Computed values

crystal  case  theory  remark  principal ³¹P hyperfine value (smallest in size) [MHz]  principal ³¹P hyperfine value (middle in size) [MHz]  principal ³¹P hyperfine value (largest in size) [MHz]
zinc-blende Si₀.₅Ge₀.₅  complex of Si-site P and Ge-site P (PSi–PGe), an ordered alloy, charge +1, spin 1/2, about C3v symmetry, nucleus: P with 3 Si at 2.30 Å, part of the defect, 2.68 Å from the atom with the most spin  HSE06  the isotropic part lacks core polarization  784  784  1058